## CoPS3 (space group C2/m)
time-dependent r2SCAN results
position of the main maximum of −Im(1/ε) in TD-DFT: 20.8 eV